1. Ag3F4 [P63/m]: r²SCAN highest mode slope 7.9 cm-1/GPa, highest mode Gruneisen parameter 1.64, least Gruneisen parameter of modes from 50 cm-1 -2.3, bulk modulus 66 GPa
2. AgLaOTe [P4/nmm, tetragonal]: r²SCAN isochoric specific heat at 298 K 0.238 J/(g K)